Calculated properties

According to r²SCAN+rVV10, a 2-atom Rh cluster on Si(100)-(2×1), with one H on each dimer atom (lowest form found, including any reaction with the surface) (remark: an atom lies within the surface; it reacts with the surface, and a lower structure may well be missing) has a minimum Rh-Rh interatomic distance in the cluster of 3.18 Å, a d$_{min}$ to surface Si of 2.24 Å, a total Bader charge of the cluster of -1.67 e, a net Hirshfeld spin moment of the cluster of 0.0 μ_B and a cluster/support interaction energy with the isolated cluster kept at its adsorbed geometry (positive for attraction) of 9.05 eV.
According to r²SCAN+rVV10, Rh_3/(2×1)-O/W(110) (θ_O = 0.5 ML, O at 3-fold hollow sites) (most stable structure found, including reactions with the surface) (remark: it reacts with the surface, and a lower structure may well be missing) has a minimum Rh-Rh interatomic distance in the cluster of 2.76 Å, a d$_{min}$ to surface W of 2.43 Å, a total Bader charge of the cluster of -1.55 e, a net Hirshfeld spin moment of the cluster of 0.0 μ_B and a cluster/support interaction energy with the isolated cluster kept at its adsorbed geometry (positive for attraction) of 13.26 eV.
According to r²SCAN+rVV10, a 3-atom rhodium cluster supported on α-cristobalite SiO$_{2}$(101) with Si-H groups at a coverage of 4.9 nm⁻² (most stable structure found, including reactions with the surface) (remark: it reacts with the surface, and a lower structure may well be missing) has a minimum Rh-Rh interatomic distance in the cluster of 2.44 Å, a d$_{min}$ to surface H of 1.52 Å, a total Bader charge of the cluster of -1.19 e, a net Hirshfeld spin moment of the cluster of 1.1 μ_B and a cluster/support interaction energy with the isolated cluster kept at its adsorbed geometry (positive for attraction) of 6.76 eV.
According to r²SCAN+rVV10, Rh_6 on clean α-Al$_{2}$O$_{3}$(0001) (most stable flat-lying geometry) (remark: the flat form isn't level) has a minimum Rh-Rh interatomic distance in the cluster of 2.42 Å, a d$_{min}$ to surface O of 2.12 Å, a total Bader charge of the cluster of -0.41 e, a net Hirshfeld spin moment of the cluster of 5.7 μ_B and a cluster/support interaction energy with the isolated cluster kept at its adsorbed geometry (positive for attraction) of 7.55 eV.
At the r²SCAN+rVV10 level, a 1T-SnS$_{2}$-monolayer-supported Rh3 cluster (most stable flat-lying geometry) (remark: the flat form isn't level) shows a minimum Rh-Rh interatomic distance in the cluster of 2.63 Å, a d$_{min}$ to surface S of 2.16 Å, a total Bader charge of the cluster of 0.55 e, a net Hirshfeld spin moment of the cluster of 0.9 μ_B and a cluster/support interaction energy with the isolated cluster kept at its adsorbed geometry (positive for attraction) of 8.72 eV.
At the r²SCAN+rVV10 level, a 5-atom Rh cluster on bare NiAl(110) (lowest heaped or upright form) shows a minimum Rh-Rh interatomic distance in the cluster of 2.47 Å, a d$_{min}$ to surface Al of 2.38 Å, a total Bader charge of the cluster of -2.71 e, a net Hirshfeld spin moment of the cluster of 4.9 μ_B and a cluster/support interaction energy with the isolated cluster kept at its adsorbed geometry (positive for attraction) of 11.82 eV.
At the r²SCAN+rVV10 level, Rh_4 cluster adsorbed on Ir(111) (most stable flat-lying geometry) shows a minimum Rh-Rh interatomic distance in the cluster of 2.62 Å, a d$_{min}$ to surface Ir of 2.56 Å, a total Bader charge of the cluster of 0.24 e, a net Hirshfeld spin moment of the cluster of 4.2 μ_B and a cluster/support interaction energy with the isolated cluster kept at its adsorbed geometry (positive for attraction) of 12.24 eV.
At the r²SCAN+rVV10 level, a 5-atom Rh cluster on TiN(111), with a full layer of O in the places of the next N, and H on one O in three (most stable three-dimensional or standing geometry) (remark: an idealized termination) shows a minimum Rh-Rh interatomic distance in the cluster of 2.35 Å, a d$_{min}$ to surface O of 2.04 Å, a total Bader charge of the cluster of 0.42 e, a net Hirshfeld spin moment of the cluster of 1.0 μ_B and a cluster/support interaction energy with the isolated cluster kept at its adsorbed geometry (positive for attraction) of 3.51 eV.
According to r²SCAN+rVV10, Rh4 on S-deficient monolayer MoS$_{2}$ (freestanding, one S vacancy per 16 top S sites) (most stable flat-lying geometry) has a minimum Rh-Rh interatomic distance in the cluster of 2.47 Å, a d$_{min}$ to surface S of 2.19 Å, a total Bader charge of the cluster of 0.29 e, a net Hirshfeld spin moment of the cluster of 1.4 μ_B and a cluster/support interaction energy with the isolated cluster kept at its adsorbed geometry (positive for attraction) of 8.87 eV.